Simulation summary

r2SCAN+rVV10 predicts that Rb2NpCl4F2 (C2/m) has a nearest-neighbour Np–F distance of 2.09 Å, a nearest-neighbour Np–Cl distance of 2.65 Å and a nearest-neighbour Rb–F distance of 2.82 Å. r2SCAN predicts that SrPt2 (Fd-3m) has an unscreened Drude plasma energy of 4.47 eV, a plasmonic quality factor −ε_1/ε_2 at 633 nm of 0.49, an α_s (opaque sample) of 40 %, a fraction of daylight transmitted by a 10-nm-thick film of 27 % and an average interband dielectric loss factor ε″ over the 800–2500 nm band of 27. r2SCAN predicts that MnRh3Zn4 (P4/mmm) has an average Bader volume per Mn atom of 12.4 Å3, an average Bader volume per Rh atom of 16.6 Å3 and an average Bader volume per Zn atom of 11.5 Å3. r2SCAN predicts that Fe(IO3)3 (P63) has a magnetization M of 0.00 μB per atom. r2SCAN predicts that Hf2MoSn (P4/mmm) has a product of resistivity and electron mean free path along the least favourable axis of 22.0 ×10⁻¹⁶ Ω m². r2SCAN predicts that PtRhF6 (P-1) has a nearest-neighbour Rh–F distance of 1.96 Å and a nearest-neighbour Pt–F distance of 1.99 Å. r2SCAN predicts that Y6RuPd5 (Cmmm) has an unscreened plasma frequency of 5.09 eV, an rms band velocity at the Fermi level of 6.17 ×10⁵ m/s, a product of resistivity and mean free path of 12.2 ×10⁻¹⁶ Ω m², a lowest free-carrier plasma energy of 4.94 eV, a max. plasma freq. of 5.18 eV and a product of resistivity and electron mean free path along the most favourable axis of 11.3 ×10⁻¹⁶ Ω m². r2SCAN+rVV10 gives RbLa2Br7 (Cmmm) a cell volume per atom of 39.8 A^3/atom.